Computed values

- rhombohedral AuCs2Br (R-3m): vdW-DF2 (remark: without LO-TO splitting) highest Γ-point phonon frequency 78 cm^-1
- monoclinic CaSrO4 (C2): DFT-PBEsol (remark: without LO-TO splitting) highest Γ-point phonon frequency 885 cm^-1
- monoclinic InLuO3 (P21/m): DFT-r2SCAN (remark: without LO-TO splitting) highest Γ-point phonon frequency 627 cm^-1
- Ag2Pb2S3 (C2/m): DFT-HSE06 (remark: without LO-TO splitting) highest Γ-point phonon frequency 266 cm^-1
- rhombohedral Zn3Hg2Se2Te3 (R3m): PET-MAD-S 1.6 (machine-learned potential) (remark: without LO-TO splitting) highest Γ-point phonon frequency 224 cm^-1
- CaMg5Sb4 (P-3m1): DFT-r2SCAN (remark: without LO-TO splitting) highest Γ-point phonon frequency 255 cm^-1
- tetragonal oxygen difluoride (OF2) (I41/amd): PET-OMat-S+D3(BJ) (machine-learned potential) (remark: without LO-TO splitting) highest Γ-point phonon frequency 946 cm^-1
- tetragonal ZrSc2Mg (P4mm): DFT-PBEsol (remark: without LO-TO splitting) highest Γ-point phonon frequency 243 cm^-1
- KCaBr3 (Cmcm), -0.75% biaxial strain in the (001) plane: DFT-r2SCAN (remark: without LO-TO splitting) highest Γ-point phonon frequency 219 cm^-1
- rhombohedral In3GaAsBi3 (R3m): PET-OMat-S (machine-learned potential) (remark: without LO-TO splitting) highest Γ-point phonon frequency 187 cm^-1
- orthorhombic Al4P3As (Amm2), -1.5% biaxial strain in the (010) plane: DFT-r2SCAN (remark: without LO-TO splitting) highest Γ-point phonon frequency 446 cm^-1
- tetragonal Sn3NiBa (I4mm): PET-OMat-S (machine-learned potential) (remark: without LO-TO splitting) highest Γ-point phonon frequency 189 cm^-1
- Mn3Ge (I4/mmm), -1% biaxial strain in the (100) plane: DFT-r2SCAN (remark: not the ground state; without LO-TO splitting) highest Γ-point phonon frequency 282 cm^-1
- rhombohedral BiNa2LiCl6 (R3): DFT-r2SCAN (remark: without LO-TO splitting) highest Γ-point phonon frequency 256 cm^-1
- tetragonal Zn2Ag2Y (I4/mmm): DFT-HSE06 (remark: without LO-TO splitting) highest Γ-point phonon frequency 223 cm^-1
- trigonal Pb2Ag2ScCa (P-3m1), on the lattice of CaScCu2Pb2: DFT-r2SCAN (remark: without LO-TO splitting) highest Γ-point phonon frequency 229 cm^-1
- monoclinic ScSbSe3 (P21/m): PET-OMAD-S+D3(BJ) (machine-learned potential) (remark: without LO-TO splitting) highest Γ-point phonon frequency 269 cm^-1
- ZnSiN2 (R-3m), at 2 GPa: DFT-PBEsol (remark: without LO-TO splitting) highest Γ-point phonon frequency 729 cm^-1
- rhombohedral AlIn4N2P3 (R3m): DFT-PBEsol (remark: without LO-TO splitting) highest Γ-point phonon frequency 679 cm^-1
- fluorite-type PtSn2 (Fm-3m): DFT-PBEsol (remark: without LO-TO splitting) highest Γ-point phonon frequency 143 cm^-1
- rhombohedral SnYN2 (R-3m): DFT-r2SCAN (remark: without LO-TO splitting) highest Γ-point phonon frequency 453 cm^-1
- monoclinic RbCs3Fr2H6 (Cm): DFT-r2SCAN (remark: without LO-TO splitting) highest Γ-point phonon frequency 715 cm^-1
- tetragonal Au4Si (I-42m), -4.5% uniaxial strain along [110]: DFT-HSE06 (remark: without LO-TO splitting) highest Γ-point phonon frequency 324 cm^-1
- cubic InSc3O (Pm-3m): DFT (LDA) (remark: without LO-TO splitting) highest Γ-point phonon frequency 497 cm^-1
- tetragonal Ti2Hf2O (P4/mmm): HSEsol (remark: without LO-TO splitting) highest Γ-point phonon frequency 499 cm^-1
- tetragonal CuAu2Mo (P4/mmm): EAM (force field) (remark: without LO-TO splitting) highest Γ-point phonon frequency 172 cm^-1
- orthorhombic TaTi5 (Cmmm): PET-OMat-S (machine-learned potential) (remark: without LO-TO splitting) highest Γ-point phonon frequency 213 cm^-1
- monoclinic Ti3S5Se (Cm), on the lattice of Hf3S5Se: rVV10 (remark: without LO-TO splitting) highest Γ-point phonon frequency 327 cm^-1
- ZrIr2Li (P4/mmm): MACE-MPA-0 (machine-learned potential) (remark: without LO-TO splitting) highest Γ-point phonon frequency 425 cm^-1
- K2CuIrH6 (P-3m1), +0.5% biaxial strain in the (0001) plane: MACE-MPA-0+D3(BJ) (machine-learned potential) (remark: without LO-TO splitting) highest Γ-point phonon frequency 1898 cm^-1
- rhombohedral SnNiPtLa (R3m): PET-OMat-S (machine-learned potential) (remark: without LO-TO splitting) highest Γ-point phonon frequency 195 cm^-1
- monoclinic Al2PdCuZr2 (C2/m): DFT-r2SCAN (remark: without LO-TO splitting) highest Γ-point phonon frequency 419 cm^-1